First-principles data

rev-vdW-DF2 gives an ordered monolayer of the amine C6H7N (R-NH2 → RNH2*, R = phenyl) on HfO$_{2}$(001) (monoclinic, clean surface) (remark: not checked against measurements; a small difference, which magnifies errors; at one density or more, includes a rearrangement of the surface) a reaction energy per added molecule (on going from 2.53 to 3.79 per nm², negative if favourable) of -1.4 eV. r²SCAN predicts that c-Ge (Fd-3m) at a substitutional Al doping level of 8.1×10²⁰ cm⁻³ (atomic fraction 1.85%) (periodic array of neutral dopants, at the undoped r2SCAN lattice, no spin-orbit coupling, conduction band edge taken at L) (remark: the same calculation in HSE06 missed its lab check) has a rise of the absorption edge (undoped host with as many holes in jellium) of 0.685 eV, an optical effective mass (undoped host with as many holes in jellium) of 0.294 m_e and a unscreened plasma energy (undoped host with as many holes in jellium) of 1.95 eV.